Calculated properties

TaMoNiAl (space group F-43m), (110) surface, 6.5 Å film by HISS (remark: doubtful: it includes the strain energy of another functional's geometry) -> surface energy 2.62 J/m²
Ti-Ag-Al-Fe compound Ti4Ag2Al9Fe (space group Cmmm, no. 65), middle pair by DFT (r2SCAN) (remark: doubtful) -> interaction energy of the pair (negative for attraction) 0.159 eV
VSCl (space group C2/m, no. 12), two-dimensional crystal, 2 layers by HSE12s -> largest spin moment on one atom 1.875 μB
alpha-Ta2C (space group P-3m1, no. 164), ruthenium on the tantalum site, 1 in 18 by DFT (r2SCAN) -> lattice constant a 3.104 Å, lattice constant c 4.913 Å, mean distance from the doped site to its 3 nearest neighbours 2.174 Å, change in volume per atom -1.004 %
scandium zirconium nitride Sc5ZrN6 (space group C2/m, no. 12) by DFT (r2SCAN) (remark: without LO-TO splitting) -> highest zone-center phonon 639 cm⁻¹
LaIr3Ni2 (space group P6/mmm), neutral La vacancy, 36-atom cell by DFT (r2SCAN) -> mean outward shift of the defect site's first shell of neighbours -0.068 Å, largest shift of a host atom 0.208 Å
Ru-Co-Ni compound RuCoNi2 (space group R-3m, no. 166) by optB86b-vdW -> density of states within about 0.2 eV of the Fermi level 1.374 states/eV per atom, mean Fermi velocity 2.820 10⁵ m/s, spin polarisation near the Fermi level -34.32 %, largest spin moment on one atom 1.636 μB
Sr-Cu-Al compound Sr2Cu3Al6 (space group P31m, no. 157), neutral aluminum antisite on the copper site, 33-atom cell by DFT (r2SCAN) -> mean outward shift of the defect site's first shell of neighbours 0.098 Å, largest shift of a host atom 0.128 Å
ZrTiCu (space group P4/nmm), (100) surface, 4.6 Å film by DFT (r2SCAN) -> work function 3.58 eV
magnesium carbide MgC2, (110)-oriented slab, about 14 Å thick, with Ge for the outermost C by hybrid DFT (HSE06) -> theoretical band gap 2.32 eV
Mg-Hf-Pt-Zn compound MgHfPtZn (space group F-43m, no. 216), (110) facet, 4.5 Å film by DFT (r2SCAN) -> density of states within about 0.2 eV of the Fermi level 0.675 states/eV per atom
yttrium aluminum sulfide Y2Al3S6 (space group C2, no. 5) by DFT (r2SCAN) (remark: doubtful: the cell and its end members may not have kept one structure) -> energy of mixing from Al5S6 and Y5S6 in the C2/m structure 83.97 meV/atom
scandium tungsten bismuth oxide Sc2WBiO8 (space group Cmmm, no. 65) by DFT (PBEsol) -> bulk modulus 172 GPa
Ni3Ti3Ge2Si (space group P-62m, no. 189), (10-10) facet, 5.3 Å film by HSE12s -> density of states within about 0.2 eV of the Fermi level 0.636 states/eV per atom
manganese iridium rhodium selenide Mn3IrRhSe8 (space group Cm, no. 8) by hybrid DFT (HSE06) (remark: not the ground state) -> formation energy -0.57 eV per atom
nickel aluminum oxide NiAlO4 (space group Pmmm, no. 47) by PBEsol+DMFT -> largest lasting moment of a d shell in the paramagnet 0.078 μB, largest instantaneous moment of a d shell 1.218 μB, mass enhancement of the quasiparticles 1.046
Ir2CuZn5 (space group I4/mmm), neutral Zn vacancy (next to 4 Ir and 8 Zn), 32-atom cell by hybrid DFT (HSE06) -> density of states within about 0.4 eV of the Fermi level 0.261 states/eV per atom
ScSb3Se4Te2 (space group P1), neutral Sb vacancy (site 3 of 3), 30-atom cell by optB88-vdW (remark: doubtful) -> net spin moment of the cell 0.303 μB, largest spin moment on one atom 0.112 μB
V-Pt-Pd compound VPt4Pd2 (space group C2/m, no. 12), (100) facet, 8.6 Å film by r2SCAN+SOC (remark: doubtful: it includes the strain energy of another functional's geometry) -> surface energy 2.13 J/m²
orthorhombic CoSe2 (space group Pnnm), (010) surface, 14.3 Å film by DFT (r2SCAN) -> surface energy 0.35 J/m²
Na2LaSbTe4 (space group P2/m), S substituting for Te (next to 1 La, 3 Na and 2 Sb), 1 in 16 by hybrid DFT (HSE06) -> theoretical widest gap near the Fermi level 1.329 eV, theoretical gap between filled and empty levels 1.329 eV
W-Mo compound W6Mo (space group I4/mmm, no. 139), (100) facet, 7.9 Å film by DFT (PBEsol) (remark: doubtful: this method may have relaxed the cell to another structure than the given one) -> density of states within about 0.2 eV of the Fermi level 1.190 states/eV per atom
scandium tantalum oxide ScTaO4 (space group Pmn2_1, no. 31) by rMS-RPBEl -> theoretical smallest direct gap 4.542 eV
Ru-Ni-Cu compound RuNi3Cu2 (space group P3m1, no. 156) by DFT (r2SCAN) -> magnetic moment 0.37 μB per atom